First-principles data

[r²SCAN+rVV10] a 3-layer stack of WSe2 in AbA CaC AbA stacking, sites lettered from the bottom, anions in capitals: lattice parameter fixed to that of the isolated monolayer = 3.303 Å, out-of-plane potential difference (top minus bottom, in vacuum) = 0.0 mV, perpendicular 2D polarization P⊥ (positive from bottom to top) = 0.000 pC/m